First-principles data

| formula | case | method | remark | result |
|---|---|---|---|---|
| In-Ga-Zn oxide (amorphous, 1:1:4 metal atomic ratio) | O atom (bonded to 3 In and 1 Zn; 3.87 Å from the defect) at interstitial H (charge -1; as H on metal; nearest metals In at 1.8 Å, Ga at 2.4 Å, Zn at 2.6 Å, Zn at 2.7 Å and Ga at 3.3 Å) | HSE06 on r²SCAN geometries | such values missed their lab check; a learned potential made the glass; usually not the lowest form at this charge | ¹⁷O C_Q 2.40 MHz |
| amorphous In-Ga-Zn oxide (In:Ga:Zn = 10:1:1) | O atom (bonded to 3 In; 3.84 Å from the defect) at an O vacancy (charge 0; the missing O was bonded to 3 In; nearest metals In at 1.8 Å, In at 1.8 Å, In at 3.0 Å, In at 3.2 Å and In at 3.5 Å) | DFT-r2SCAN | such values missed their lab check; a learned potential made the glass | ¹⁷O C_Q 5.73 MHz; EFG tensor asymmetry 0.57 |
| In-Ga-Zn oxide (amorphous, 3:1:1 metal atomic ratio) | O atom (bonded to 1 In and 2 Zn at 1.89 to 2.02 Å), pristine, quenched model 3 | DFT-r2SCAN | such values missed their lab check; a learned potential made the glass | ¹⁷O C_Q 5.00 MHz; EFG tensor asymmetry 0.78 |
| amorphous Ga-Zn oxide (Ga:Zn = 1:5) | O atom (bonded to 1 Ga and 2 Zn; 2.60 Å from the defect) at an O vacancy holding two H (charge +2; as one H on metal and a hydroxyl; the missing O was bonded to 4 Zn; nearest metals Zn at 2.1 Å, Zn at 2.2 Å, Zn at 2.3 Å, Zn at 2.8 Å and Zn at 3.7 Å) | HSE06 on r²SCAN geometries | such values missed their lab check; a learned potential made the glass | ¹⁷O C_Q 4.53 MHz |